formula & space group & system & theory & volume [Å³/atom] \\
\hline
ordered Hf0.5Zr0.5O2 & P-4m2 & +1.5% isotropic strain within the (100) plane & LAK & 11.7 \\
KLaO6Zr2 & Amm2 & - & r²SCAN & 14.2 \\